DFT results

Cl solute at the bcc Mo Σ13 (431)[-111] STGB, interstitial solute, areal density 0.99 nm⁻² / LAK + Landauer transport (remark: the same calculation in r2SCAN missed its lab check on pure metals' clean boundaries; may not be converged) / specific resistance added to the clean boundary's: 0.075 fΩ m² / specific resistance: 0.938 fΩ m² / mean electron reflection probability: 51.7 % / Landauer conductance per area: 0.5511 ×10¹⁵ S/m²